With r²SCAN, we obtain for GaAl<sub>2</sub>N<sub>3</sub> (Immm) (+1.6% uniaxial strain along [100]) a hole mass (harmonic mean over directions) of 0.709 m_e.
Calculations on SiGeP<sub>2</sub>O (P2<sub>1</sub>) (+1.5% biaxial strain in the (010) plane, other dimensions held) with PBEsol yield a hole mass (harmonic mean over directions) of 0.748 m_e, an energy relative to the unstrained cell of 2.570 meV/atom and a mean in-plane stress, positive in tension of 1.542 GPa.
With vdW-DF-cx, we obtain for a sheet of GaSe (remark: doubtful) a hole mass (harmonic mean over directions) of 2.759 m_e.
With r²SCAN, we obtain for InGaAl2N4 (Pm) a hole mass (harmonic mean over directions) of 1.047 m_e.
Calculations on Mg2AlTaO6 (Fm-3m) with r2SCAN+rVV10 (remark: doubtful) yield a hole mass (harmonic mean over directions) of 1.370 m_e.
Calculations on PbBi2SnO6 (R32) with r²SCAN yield a hole mass (harmonic mean over directions) of 0.372 m_e.
With mBJ, we obtain for ordered PbHf<sub>0.5</sub>Ti<sub>0.5</sub>O<sub>3</sub> (P4mm) a hole mass (harmonic mean over directions) of 0.657 m_e.
With r²SCAN, we obtain for YScB<sub>2</sub>O<sub>6</sub> (R-3) (+2% biaxial strain in the (0001) plane) a hole mass (harmonic mean over directions) of 1.759 m_e, an energy relative to the unstrained cell of 7.488 meV/atom and a mean in-plane stress, positive in tension of 5.976 GPa.